Calculated properties

Formula, Case, Theory, Remark, Adsorption energy (negative if bound) [eV]
"acetic acid adsorbed on Si(100)-(2×1), with one OH and one H on each dimer, and every OH on the same side of the row", "coverage 0.85 per nm², intact", RPA@PBEsol//r²SCAN+rVV10, "not checked against measurements; at best metastable, as a reacted form is lower in r2SCAN+rVV10", -0.62